First-principles data

We ran r2SCAN on the ZnBe$_{31}$O$_{32}$(100) surface (space group #115) and found that its surface energy γ is 1.55 J m-2. We ran r2SCAN on the BaPdO$_{3}$(11-20) surface (space group #185) and found that its surface energy γ is 0.57 J m-2. We ran r2SCAN+rVV10 on the (11-1) surface of Au2SiTe3 (space group Cc) and found that its surface energy γ is 0.35 J m-2. We ran r2SCAN+rVV10 on the C$_{10}$H$_{17}$(010) surface (space group #2) and found that its surface energy γ is 0.11 J m-2. We ran r2SCAN on the Pd$_{9}$Zn$_{10}$(001) surface (space group #71) and found that its surface energy γ is 1.09 J m-2. When the SrAg$_{4}$Au(30-31) surface (space group #187) is calculated with PBEsol, the surface energy γ is 0.94 J m-2. We ran r2SCAN on the Pt$_{10}$Zn$_{7}$Ga$_{3}$(105) surface (space group #25) and found that its surface energy γ is 1.25 J m-2. When the Sr$_{2}$BiF$_{2}$(101) surface (space group #139) is calculated with r2SCAN+rVV10, the surface energy γ is 0.62 J m-2. When the ScTi$_{4}$C$_{4}$O(310) surface (space group #87) is calculated with r2SCAN, the surface energy γ is 1.58 J m-2. When the NdWN$_{3}$(100) surface (space group #33) is calculated with r2SCAN, the surface energy γ is 1.35 J m-2. When the (113) surface of Ir2Al3 (space group P-4c2) is calculated with r2SCAN, the surface energy γ is 1.63 J m-2. When the CaPr$_{2}$YZn$_{2}$(10-2) surface (space group #11) is calculated with r2SCAN, the surface energy γ is 0.98 J m-2.